{"compound": "P21/c ZrO2 with 18.8% of the cations replaced by Tb, charge-balanced by O vacancies at 4.69% site concentration", "system": "zero external stress, random alloy modelled by one Zr26Tb6O61 SQS", "method": "r2SCAN+rVV10", "⟨Z*⟩ of Tb [e]": 3.95, "⟨Z*⟩ of Zr [e]": 5.20, "⟨Z*⟩ of O [e]": -2.61}